Calculations on the solution-phase oxidation by HO₂⁻ of the Si–Si linkage in SiF₃–SiH₃ (a cluster mimicking silicon, with water as solvent) (microsolvated by 3 additional H2O, c(etchant) = 1 mol/L, oxidation in multiple steps) with r2SCAN-D4/SMD//B3LYP-D4 (remark: this method missed its lab check) yield a ΔGRC relative to isolated reactants (T = 25 °C) of 16.7 kJ mol⁻¹, a G_rel of the 1st intermediate (adduct, T = 25 °C, referenced to separated reactants) of 3.3 kJ mol⁻¹, a Gibbs energy ΔG of the 2nd intermediate (addition complex) relative to the infinitely separated reactants at 25 °C of -62.4 kJ mol⁻¹, a Gibbs free energy of the third transition state (Si–O bond formation with 3 H transfers) relative to the separated reactants at 25 °C of -14.3 kJ mol⁻¹, a Gibbs energy of the third reaction intermediate (adduct) minus the summed Gibbs energies of the individual reactants at 25 °C of -39.1 kJ mol⁻¹ and a free energy ΔG of the fourth reaction intermediate referenced to infinitely separated reactants (adduct, 25 °C) of -59.6 kJ mol⁻¹. Calculations on an O atom (bonded to 1 In, 1 Ga and 1 Zn; 3.61 Å from the defect) at an O vacancy (charge +2; the missing O was bonded to 2 In and 2 Zn; nearest metals Zn at 2.3 Å, Zn at 3.1 Å, In at 3.1 Å and In at 3.2 Å) in low-density amorphous InGaZnO₄ (5.24 g/cm³) with r²SCAN (remark: such values missed their lab check; a learned potential made the glass) yield a NQCC C_Q for ¹⁷O of -4.96 MHz and an asymmetry parameter of the nuclear quadrupole interaction of 0.46. Calculations on a surface Ru atom (bonded to 9 Ru, and to Mo of the adsorbate; 1.2 Å below the adsorbate-free surface's top heavy atom) beside reacted Mo(C6H6)2 (split into C6H6Mo (on O and Ru) and C6H6 (with no bond to the surface)) on Ru(0001)-p(2×2)-O (θ = 1/4, hcp sites) (surface coverage 0.99 nm⁻²) with r2SCAN+rVV10 (remark: other products may be lower) yield a Ru-Ru bond length (min) of 2.57 Å, a maximum bond distance r_max(Ru–Ru) of 2.81 Å and a length of the Ru-Mo bond to the adsorbed species of 2.52 Å. With r2SCAN+rVV10 on rescaled rev-vdW-DF2 geometries, we obtain for a single tin solute atom on a substitutional site 5.2 Å below the (111) surface of molybdenum (remark: the same calculation in rev-vdW-DF2 missed its lab check on pure metals) a substitution energy referenced to solid α-Sn and solid Mo of 1.02 eV.